Compound; Case; Method; Remark; Cl 2p3/2 core-level binding energy (CLBE, Fermi-level reference, aligned to one measured peak) [eV]
clean Rh(111); "Cl atom (in ClMoO2; bonded to Mo) of the adsorbed product of the step MoO2Cl2 → MoO2Cl* + Cl*, θ = 1.01 nm⁻²"; r2SCAN ΔSCF on r2SCAN+rVV10 geometries; "its lab check passed, but had no case like this; the product may have lower forms"; 198.41